When Ta segregated at the Σ7 (21-30)[0001] symmetric tilt grain boundary in hcp Ru (A = 0.61 nm² per solute) is calculated with RPBE (remark: only its sign in r2SCAN was checked against measurements; the host has moments that may be an artifact), the Rice-Wang change in the work of separation per solute atom (negative if embrittling) (solute at its most stable site on either fracture surface) is 0.32 eV.
We ran RPBE on Ta at the Σ5 (210)[001] symmetric tilt grain boundary in fcc Cu (one solute atom per 0.86 nm²) (remark: only its sign in r2SCAN was checked against measurements) and found that its Rice-Wang change in the work of separation per solute atom (negative if embrittling) (solute at its most stable site on either fracture surface) is -0.01 eV.
We ran GGA-PBEsol on the O interstitial at the coincidence-lattice interface between Al3Sc(111) and Ti-terminated TiN(111) (1 solute per 0.87 nm², 1:4 surface unit cell match, twist angle 0°, TiN strain -3.4% and -3.4%) (remark: the same calculation in r2SCAN missed its lab check; an idealized interface, with no sites tried inside the TiN; the conductor would break within itself first) and found that its Rice-Wang change in the work of separation per solute atom (negative if embrittling) (solute on the TiN fracture surface) is -2.03 eV.
When Ag at the Σ3 (110) twist grain boundary in bcc Mo (one solute atom per 0.84 nm²) is calculated with RPBE (remark: only its sign in r2SCAN was checked against measurements), the Rice-Wang change in the work of separation per solute atom (negative if embrittling) (solute at its most stable site on either fracture surface) is -1.80 eV.
We ran r²SCAN on Cu at the Ru(0001)/N-terminated wurtzite AlN(000-1) coincidence interface (1 solute per 0.76 nm², 4:3 surface unit cell match, twist angle 30°, AlN strain 0.5% and 0.5%) (remark: this method missed its lab check; an idealized interface, with no sites tried inside the AlN; includes a transfer of charge that parted faces wouldn't have) and found that its Rice-Wang change in the work of separation per solute atom (negative if embrittling) (solute on the AlN fracture surface) is -0.42 eV and its change in the work of separation per area (solute on the AlN fracture surface) is -0.09 J/m².
When S at the coincidence interface of Ru(0001) with Ti-terminated TiN(111) (one solute atom per 1.01 nm², matched at 16:13 surface cells, rotated by 13.9°, TiN strained by 0.3% and 0.3%) is calculated with RPBE (remark: the same calculation in r2SCAN missed its lab check; an idealized interface, with no sites tried inside the TiN; the conductor would break within itself first), the Rice-Wang change in the work of separation per solute atom (negative if embrittling) (solute on the Ru fracture surface) is -2.81 eV.
We ran GGA-PBEsol on Cl at the Σ5 (001) twist grain boundary in fcc Rh (one solute atom per 0.72 nm²) (remark: only its sign in r2SCAN was checked against measurements) and found that its Rice-Wang change in the work of separation per solute atom (negative if embrittling) (solute at its most stable site on either fracture surface) is -3.68 eV.
When As substituting for Si at the (110) twin boundary in MnP-type NiSi (one solute atom per 0.68 nm²) is calculated with r²SCAN (remark: not checked against measurements; the fracture surfaces are metastable), the Rice-Wang change in the work of separation per solute atom (negative if embrittling) (solute left where the cleavage finds it) is -0.65 eV, the change in the work of separation per area (solute left where the cleavage finds it) is -0.15 J/m² and the free-surface segregation energy from a substitutional site in bulk NiSi (negative if bound) (solute left where the cleavage finds it) is -0.81 eV.
We ran rev-vdW-DF2 on Cu at the coincidence interface of Ru(0001) with two sheets of graphene (one solute atom per 0.82 nm², matched at 13:16 surface cells, rotated by 13.9°, graphene strained by -1% and -1%) (remark: the same calculation in r2SCAN missed its lab check; an idealized interface, with no sites tried inside the graphene) and found that its Rice-Wang change in the work of separation per solute atom (negative if embrittling) (solute on the Ru fracture surface) is -0.01 eV.
When P at the Σ5 (310)[001] symmetric tilt grain boundary in fcc Ir (one solute atom per 0.94 nm²) is calculated with RPBE (remark: only its sign in r2SCAN was checked against measurements), the Rice-Wang change in the work of separation per solute atom (negative if embrittling) (solute left where the cleavage finds it) is -1.58 eV.
We ran GGA-PBEsol on Ru-for-Si substitution at the Σ11 (113)[1-10] symmetric tilt grain boundary in cubic fluorite-type CoSi2 (A = 0.94 nm² per solute) (remark: not checked against measurements; the fracture surfaces are metastable) and found that its Rice-Wang change in the work of separation per solute atom (negative if embrittling) (solute left where the cleavage finds it) is 0.93 eV.
We ran r²SCAN on RuAl(110)/TiN(111) CSL heterointerface (Ti-terminated TiN) with interstitial B (1 solute per 1.64 nm², 13:21 surface unit cell match, twist angle 11.3°, TiN strain 1.7% and -1.2%) (remark: this method missed its lab check; an idealized interface, with no sites tried inside the TiN; the conductor would break within itself first) and found that its Rice-Wang change in the work of separation per solute atom (negative if embrittling) (solute on the TiN fracture surface) is 0.94 eV and its change in the work of separation per area (solute on the TiN fracture surface) is 0.09 J/m².